First-principles data

With rev-vdW-DF2, we obtain for PH* dissociation to H* and P* on the Cu(111) surface a phosphorus-hydrogen distance in the activated complex (bond being broken) of 1.99 Å, an imaginary frequency of the transition state (magnitude, rigid slab) of 723 cm-1, a net QTAIM charge on the adsorbate in the transition state of -0.33 e and a ΔZPE‡ (forward) of -0.08 eV.
Calculations on 2H-MoSe₂:Br (P63/mmc, [Br] = 3.2×10²⁰ cm⁻³, 1% of Se sites) (regular array of neutral impurities in a bulk layered crystal clamped at its undoped r2SCAN+rVV10 lattice) with r²SCAN on r²SCAN+rVV10 geometries (remark: not checked against measurements) yield a shift of the Fermi level relative to the conduction band edge due to spin-orbit coupling (rigid-band undoped host, same electron count) of 0.000 eV.
With r²SCAN with half a core hole, we obtain for an O atom (neighbours Ga at 1.77 Å (which has 4 O), Zn at 1.94 Å (4 O), In at 2.15 Å (5 O); 1.8 Å from the defect) at an O vacancy (charge +2; the missing O was bonded to 1 In, 1 Ga and 1 Zn; nearest metals Ga at 2.2 Å, In at 2.3 Å, Zn at 2.3 Å, Zn at 2.7 Å and Zn at 3.2 Å) in amorphous InGaZnO4 (cooled at 3 K/ps) (1 eV broadening, energy scale calibrated to ZnO's measured peak) (remark: not checked against measurements; a learned potential made the glass) an oxygen K-edge photoabsorption cross section at peak 1 of 3 of 1.03 Mb, a peak absorption cross section at the oxygen K edge (2nd peak out of 3) of 0.79 Mb and an oxygen K-edge X-ray absorption cross section at peak 3 of 3 of 0.53 Mb.
Calculations on Ca_{Zr} in m-zirconium oxide (charge -1, spin 1/2, about C1 symmetry, nucleus: O with 3 Zr at 2.05 to 2.22 Å, 2.68 Å from the atom with the most spin) with PBEsol on HSE06 geometries (remark: this charge is never the stable one) yield an isotropic hyperfine interaction with the oxygen-17 nucleus of -7.80 MHz, a ¹⁷O dipolar hyperfine coupling T (A∥ = a_iso + 2T) of -13.7 MHz, a ¹⁷O quadrupole coupling constant of -1.70 MHz and an atomic spin population (Voronoi partitioning) of 0.088 electrons.
With LC-ωPBE-D3(BJ)/SMD//B3LYP-D4, we obtain for aqueous-phase Si–N bond breaking by HF in silicon nitride modeled by the Si(NH₂)₃-NH₂ cluster (6 additional explicit water molecules, 1 M etchant, associative mechanism) (remark: this method missed its lab check; ωB97M-V's Si-N barriers are far below those from measured etch rates) a free energy of activation ΔG_act (25 °C, max. rise from reactants or any prior minimum) of 26.7 kJ mol⁻¹ and a log10 of the per-bond transition state theory rate in s⁻¹ at 25 °C in 1 M etchant of 8.1.
With r2SCAN, we obtain for Cl_{Se}–Hᵢ in 2H-tungsten(IV) selenide in P6₃/mmc, No. 194 (2H polytype, at the measured lattice, charge -1, Cs symmetry, local vibrational mode: the 2nd highest of 3) a mode kinetic energy fraction on the defect H of 0.99 and an inclination to the c axis of the motion of the hydrogen atom in the defect of 10 degrees.
With r²SCAN+rVV10//rev-vdW-DF2, we obtain for the reaction 6 Mo2N(s) + (CH3)2NNH2(g) → 2 Mo2C(s) + 8 MoN(s) + 4 H2(g) (remark: not checked against measurements) an electronic reaction energy ΔEr of -3.04 eV, a reaction free energy at 200 °C with each gas at 1 bar of -5.06 eV, a reaction free energy at 300 °C with each gas at 1 bar of -5.30 eV and a reaction free energy at 400 °C with each gas at 1 bar of -5.54 eV.
With r2SCAN, we obtain for a Si vacancy with added 3 H near the interface of pseudomorphic Si0.75Ge0.25 on Si(001) (distance from interface 1 into the Si₀.₇₅Ge₀.₂₅: 3.4 Å) (remark: one site in one model; a nearby site is lower; a lower state of another sort isn't counted; not checked against measurements) an energy released on binding 3 free H atoms at constant charge 0 of 8.88 eV, an energy released on binding 3 free H atoms at constant charge -1 of 8.83 eV and a dissociation energy into 3 free H atoms, Fermi level at the VBM of Si₀.₇₅Ge₀.₂₅ of 8.88 eV.
Calculations on W on Pb's site in PbZrO3 in Pbam (on the 4h site with 8 O neighbours at a mean 2.73 Å) with r2SCAN (remark: this charge state isn't settled) yield a minimum W–O interatomic distance in charge state -2 of 2.11 Å, a W dopant offset from the lattice site at q = -2 of 1.44 Å, a minimum W–O interatomic distance in charge state -4 of 2.14 Å and a W dopant offset from the lattice site at q = -4 of 1.47 Å.
Calculations on the band of the C-H stretch of CH2 bonded to two C (the higher in wavenumber of 2 such; one mode per cell) at the reacting site after the step Ru(chd)(CO)3 → Ru(chd)(CO)2* + CO (chd = 1,3-cyclohexadiene) on hydroxylated α-Al2O3(0001), with 15.3 bridging OH per nm² (1.4 nm² cell) with PBEsol (remark: such values missed their lab check in r2SCAN+rVV10; the product may have lower forms) yield a harmonic vibrational frequency of 2981 cm-1.
Calculations on the reaction SiH2Cl* → SiH* + HCl(g) (elimination from an adsorbed fragment; the group's Cl leaves with one of its own H atoms) at the two atoms of one dimer (Ge-SiH2Cl and Ge-H) on otherwise H-terminated Ge(001)-(2×1) (2.56 nm² surface cell) with RPBE//r²SCAN+rVV10 (remark: not checked against measurements) yield a ΔE‡ (largest minimum-to-saddle-point energy rise) of 2.74 eV.
With RPBE, we obtain for H₂O₂ adsorbed on the clean Ni(111) surface (coverage 1.20 per nm², reacted: split into 2 × OH (on Ni), 1 O-O bond opened) (remark: the same calculation in r2SCAN+rVV10 missed its lab check; other products may be lower) an energy change on reactive adsorption of the gas-phase molecule (negative if exothermic) of -3.27 eV.
With r²SCAN+rVV10, we obtain for a short-circuited Pt(111)/Hf₀.₅Zr₀.₅O₂(111)/Pt(111) capacitor with the film in the ferroelectric Pca2_1 phase (6 cation planes thick, ordered alloy, fcc Pt strained to fit the film, abrupt single-domain model, polarization counted from cubic fluorite, with W in place of all the outermost cations and 1 O added for each outermost cation at its top interface, polarized toward the top interface, at the interface that the polarization points toward) (remark: not checked against measurements; an electrode reconstructed; the film became distorted at an interface; the film reconstructed here) an interface distance d from the film's terminal cations to the electrode's first atomic layer of 3.69 Å, an electrode rumpling (first atomic layer) of 0.11 Å, a QTAIM charge per unit area on the closer half of the electrode of 2.30 e/nm², a mean O Bader charge (outermost O sites of the film) of -0.90 e and a maximum vertical offset Δz of the film's O from its outermost cations (positive toward the electrode) of 1.74 Å.
With PBEsol with a finer k-mesh on r²SCAN+rVV10 geometries, we obtain for a shorted metal-ferroelectric-metal structure of Pca2_1 Hf₀.₅Zr₀.₅O₂(001) with W(110) as top and bottom electrodes (8 cation planes thick, ordered alloy, bcc W strained to fit the film, abrupt single-domain model, polarization relative to cubic fluorite, Mo replacing the metal in the top electrode's first plane, P pointing toward the top interface) (remark: the same calculation in HSE06 missed its lab check) an electron Schottky barrier height with polarization pointing away from the interface of 1.29 eV, an electron Schottky barrier height with polarization pointing toward the interface of 1.39 eV, a p-type Schottky barrier with polarisation pointing away from the interface of 2.77 eV and a depth of the valence-band maximum below the electrode Fermi level (P toward the interface) of 2.66 eV.
Calculations on an O atom (neighbours Ga at 1.93 Å (which has 4 O), Zn at 1.99 Å (3 O), Zn at 2.01 Å (4 O), Zn at 2.03 Å (4 O); 2.59 Å from the defect) at an O vacancy holding one H (charge -1; as H on metal; the missing O was bonded to 2 In and 2 Zn; nearest metals Zn at 1.9 Å, In at 2.1 Å, Zn at 2.7 Å, In at 3.0 Å and Ga at 3.2 Å) in non-crystalline In–Ga–Zn oxide with [In]:[Ga]:[Zn] = 1:1:2 with HSE06 on r²SCAN geometries (remark: such values missed their lab check; a learned potential made the glass; metals trap two of the electrons, and in HSE06 such forms are almost never as stable as charge +1) yield a ¹⁷O NMR quadrupolar coupling parameter C_Q of 2.23 MHz and a η (EFG) of 0.51.
With harmonic transition-state theory on optB88-vdW//rev-vdW-DF2, we obtain for the reaction Si2H6* → 2 SiH3* on Si-terminated NiSi2(111) precovered with 7.8 CO per nm² (1.15 nm² cell) (remark: the same calculation in rev-vdW-DF2 missed its lab check on clean surfaces' barriers; the layer has a lower arrangement that the search missed; counts from the reactant's rearranged layer; the top may be too high, as its layer is in a higher form than the reactant's; the layer is metastable) a log10 of the reactive uptake coefficient at 300 °C, excluding site blocking by the layer of -11.4.
Calculations on an O atom (neighbours Ga at 1.84 Å (which has 4 O), Ga at 1.88 Å (4 O), Zn at 1.95 Å (4 O)) in a-Ga-Zn-O (cation ratio Ga:Zn = 1:2) (no defects, quench #4, broadening = 1 eV, energy calibrated to expt. ZnO peak) with r²SCAN with half a core hole (remark: such values missed their lab check; a learned potential made the glass) yield an oxygen K-edge XAS onset (0.25 Mb cross-section threshold) of 532.78 eV, a centroid energy of the O K-edge absorption spectrum between 528 and 548 eV of 538.96 eV and a position of the only O K-edge absorption peak of 536.6 eV.
Calculations on random substitution of titanium by iridium in TiSi₂ (titanium disilicide) in Fddd, No. 70 (c = 11.9/100 per lattice site, or 36% relative to Ti sites only) with r²SCAN on PBEsol geometries (remark: a cell changed shape, which a film might not allow) yield a N(EF) of 0.31 states/(eV atom).
Calculations on the band of the antisymmetric N-H stretch of NH2 bonded to Si (one mode per cell) at the reacting site after the step N-H* + HfCl4 → N-HfCl3* + HCl on β-Si3N4(0001) with 6.0 NH2 and 6.0 NH per nm² (1.5 nm² cell) with r²SCAN+rVV10 (remark: not checked against measurements; the product may have lower forms) yield an IR intensity per cell with the field normal to the surface of 1.5 km/mol.
With r²SCAN+rVV10, we obtain for I-for-H exchanged 4H-SiC(000-1) (6.1 per nm²) starting from one H on every top C (0.98 nm² surface cell) (remark: on the hexagonally stacked one of this polytype's two terraces; this method missed its lab check on level shifts) a modification-induced vacuum level shift, measured against the potential deep inside the slab of 1.33 eV.
With HSE06, we obtain for Os_{Si} in alpha-quartz silicon dioxide (charge -1, spin 3/2, about C2 symmetry, nucleus: O with 1 Si at 1.60 Å and 1 Os at 1.93 Å, 1.93 Å from the atom with the most spin, mean of 2 alike) a local p-channel spin population (PAW-sphere projection) of 0.107 electrons.
With r²SCAN+rVV10//rev-vdW-DF2, we obtain for the reaction MoCp(CO)(NO)* → Mo(CO)(NO)* + (Cp)* on Mo(111) (remark: the same calculation in rev-vdW-DF2 missed its lab check; DFT didn't follow the whole path) a barrier height from the adsorbed reactant to the transition state of 1.19 eV.
Calculations on the product complex of the gas-phase ligand exchange Ni(CH2CHCH2)Cp + SiCl(CH3)3 → NiCpCl + Si(CH2CHCH2)(CH3)3 (2S+1 = 1) with ωB97X-D3(BJ) yield a Si-C internuclear distance for the bond formed in going from reactants to products of 1.89 Å and a Mayer bond index of the Si-C bond that the reaction creates of 1.02.
With r2SCAN, we obtain for B_{Si}–P_{Si} in hafnon (hafnium orthosilicate) (defect charge of 0) (remark: such values missed their lab check) an initial-state ΔEB(O 1s), defective minus perfect crystal, for a single atom 1.8 Å from the defect centre (lower signed value of 2 site types there) of -0.52 eV, an O 1s BE shift vs. defect-free bulk in the initial-state approximation (single atom 1.8 Å from the defect centre, higher-valued of 2 environments at this distance) of 0.96 eV, an oxygen 1s initial-state chemical shift in binding energy, referenced to the perfect lattice and averaged over the 2 atoms in the lower-valued of 2 distinct sets lying 2.0 Å from the centre of the defect of -0.55 eV, an oxygen 1s initial-state chemical shift in binding energy, referenced to the perfect lattice and averaged over the 2 atoms in the higher-valued of 2 distinct sets lying 2.0 Å from the centre of the defect of 1.02 eV, an initial-state ΔEB(O 1s), defective minus perfect crystal, for a single atom 3.3 Å from the defect centre (lower signed value of 2 site types there) of -0.58 eV and an O 1s BE shift vs. defect-free bulk in the initial-state approximation (single atom 3.3 Å from the defect centre, higher-valued of 2 environments at this distance) of 1.01 eV.
Calculations on P migration by the interstitial mechanism in Ni2Al3 in P-3m1 (at rest P takes a site of Al and pushes that atom out, in the slowest direction, along [001]) with RPBE + harmonic transition-state theory on rescaled r²SCAN geometries and vibrations (remark: not checked against measurements; one saddle of the network is mostly a move of host atoms, with an assumed prefactor; most of the impurity would be trapped at vacancies, so a measured diffusivity would be lower) yield a common logarithm of the diffusion constant in m² s⁻¹ at 100 °C of -37.7, a common logarithm of the diffusion constant in m² s⁻¹ at 400 °C of -23.3, a common logarithm of the diffusion constant in m² s⁻¹ at 800 °C of -16.7, a diffusion activation energy Q (from the slope of the Arrhenius plot at 400 °C) of 2.38 eV and a log₁₀ of the diffusivity prefactor in m²/s at 400 °C of -5.4.
With DLPNO-CCSD(T)/CBS//B3LYP-D4 plus ωB97M-V/SMD solvation, we obtain for the aqueous cleavage of the Si-Si bond of Si(SiH3)F2-SiH3 (a cluster model of silicon) by HF2⁻ (2 further explicit waters, etchant at 1 mol/L, associative path) (remark: this method missed its lab check; in ωB97M-V/SMD it lies below a neighboring minimum, so is no barrier from that side) a ΔG‡(TS1) vs. separated reactants (Si–F formation, 25 °C) of 25.3 kJ mol⁻¹ and a ΔG‡(TS3) relative to separated reactants (Si–O formation + 3 H transfers, 25 °C) of 61.4 kJ mol⁻¹.
With r²SCAN with HSE06 band edges, we obtain for Re on Zn's site in MgZn7Se8 in F-43m (an ordered alloy, on the 4b site with 4 Se neighbours at a mean 2.47 Å, with chemical potentials relative to the elements of 0 eV for Re and 0 eV for Zn) (remark: not checked against measurements) a formation energy in the +2 charge state with the Fermi level at the valence band maximum of 2.45 eV, a formation energy in the +1 charge state with the Fermi level at the valence band maximum of 3.08 eV, a formation energy in the 0 charge state with the Fermi level at the valence band maximum of 4.76 eV, a formation energy in the -1 charge state with the Fermi level at the valence band maximum of 7.76 eV and a defect formation energy E^f for a mid-gap Fermi level of 4.33 eV.
Calculations on an O atom (in C6H5CoO; bonded to C, and to Ti of the surface) of the adsorbed product of the step CoCp(CO)2 → Co(C5H5)(CO)* + CO* on bare TiN(100) (coverage 0.86 per nm²) with r²SCAN+rVV10 (remark: the product may have lower forms) yield a d(O–C) of 1.21 Å, an O–Ti bond length to the surface of 2.19 Å and a z − z(top heavy atom of the adsorbate-free surface) of 2.1 Å.
Calculations on the dissociation of adsorbed CH₃CH(CH₃)NC(CH₃)N into adsorbed CH₃C(CH₃)NC(CH₃)N and H on Al/Ni-terminated NiAl(110) with 12.8 preadsorbed Al atoms per nm² (surface cell area 0.94 nm²) with RPBE//rev-vdW-DF2 (remark: the surface itself rearranges) yield a barrier height from the adsorbed reactant to the transition state of 1.67 eV, a reverse Ea relative to isolated adsorbed products of 0.27 eV and a change in apparent activation energy relative to the clean surface, both measured from the gas phase of -0.81 eV.
With ωB97X-D3(BJ), we obtain for an intermediate of the gas-phase reaction Hf(CH3O)(MeCp)2(CH3) + HOSiH2OSiH2OH → Hf(OSiH2OSiH2OH)(CH3O)(MeCp)2 + CH4 (singlet, whose only reacting bonds are the old H-O and the new H-C, off the path; path: direct proton transfer from the second OH; second reactant: a molecular model of a pair of neighbouring silanols; surface modeled: silica) a distance between the Hf and C atoms whose bond is broken in the reaction of 4.48 Å, a Mayer bond order of the Hf–C bond broken in the reaction of 0.02, a H-O distance (shorter bond that the reaction breaks) of 0.98 Å, a H-O Mayer bond order (shorter bond that the reaction breaks) of 0.87, a H-O distance (longer bond that the reaction breaks) of 2.69 Å and a H-O Mayer bond order (longer bond that the reaction breaks) of 0.00.
Calculations on SiH₂I₂ on Si(100)(2×1) with a single NH₂ and a single H on each dimer, the NH₂ groups aligned on one side of the row (coverage 0.85 per nm², reacted: split into SiH2I (on N) and I (unbound), 1 I-Si bond opened) with ωB97M-V//r²SCAN+rVV10 (remark: not checked against measurements; other products may be lower) yield an energy change on reactive adsorption of the gas-phase molecule (negative if exothermic) of -0.85 eV.
With HSE06, we obtain for Auᵢ in wurtzite gallium(III) nitride in P6₃mc, No. 186 (charge +2, spin 1/2, about Cs symmetry, nucleus: Ga with 4 N at 1.90 to 2.01 Å and 1 Ga at 2.73 Å, 5.69 Å from the atom with the most spin) (remark: the isotropic part lacks core polarization) a Fermi contact term for ⁶⁹Ga of -4.63 MHz and an anisotropic part (A∥ − a_iso)/2 of the ⁶⁹Ga hyperfine interaction of -0.36 MHz.